Calculated properties

Compound  Space group  Functional  Remark  Result
I4/m Zr5Te4(100) on Fm-3m SrS(100), fit 2  -  r²SCAN+rVV10  -  minimum distance across the interface d$_{min}$ 2.67 angstrom; interface dipole potential 0.852 eV
KBr(100)/CdTe(100) heterostructure  -  r²SCAN+rVV10 with HSE06 band edges  -  valence-band edge of KBr above that of CdTe -2.38 eV; conduction-band edge of KBr above that of CdTe 1.84 eV
R-3m CdCl2(0001) on F-43m ZnS(111)A  -  r²SCAN+rVV10 with HSE06 band edges  -  valence-band edge of CdCl$_{2}$ above that of ZnS -3.32 eV; conduction-band edge of CdCl$_{2}$ above that of ZnS -1.86 eV
hexagonal Hf$_{4}$Ta$_{2}$GaC$_{5}$  P6$_{3}$/mmc, no. 194  DFT-r2SCAN  -  ρ$_{calc}$ 12.74 g/cc; energy relative to the most stable decomposition products 11 meV/atom; E$_{coh}$ 7.78 eV per atom; electronic density of states at the Fermi level N(E$_{F}$) 0.24 per eV per atom
film of Si$_{0.6}$Nd$_{0.4}$O$_{1.8}$ on 4H-SiC  -  DFT-r2SCAN  a learned potential made the glass  density of the dielectric 4.21 g/cc; high-frequency dielectric constant of the insulator 2.89
R-3m CuAlO2(01-12) on P63mc CdS(10-10)  -  r²SCAN+rVV10  -  ideal work of separation 0.515 J/m^2; minimum distance across the interface d$_{min}$ 2.34 angstrom; interface dipole potential -0.420 eV
hexagonal HoZrPt  P-62m, no. 189  DFT-r2SCAN  4f moments left out  net magnetic moment μ 0.0 Bohr magnetons per atom
NiSi(001)/Nb$_{3}$Pt(100)  -  r²SCAN+rVV10  -  ideal work of separation 4.67 J/m^2; minimum distance across the interface d$_{min}$ 2.37 angstrom; ΔΦ (NiSi relative to Nb$_{3}$Pt) 0.0661 eV
Hf$_{2}$Si(001)/CaO(100)  -  r²SCAN+rVV10  -  minimum distance across the interface d$_{min}$ 2.19 angstrom; interface dipole potential 3.80 eV
Rb3LiGe9  P4  DFT-r2SCAN  -  bulk modulus K 12 GPa
Hf$_{5}$Ge$_{3}$(10-10)/AlP(110) stack  -  r²SCAN+rVV10 with HSE06 band edges  this method failed a lab check: a barrier's change between two metals on one substrate  Schottky barrier Φ$_{n}$ 0.677 eV; Schottky barrier Φ$_{p}$ 1.59 eV
RbBr(100)/Ba$_{2}$ZrS$_{4}$(001), coincidence cell 2  -  r²SCAN+rVV10  -  ideal work of separation 0.394 J/m^2; minimum distance across the interface d$_{min}$ 3.12 angstrom; interface dipole potential -0.697 eV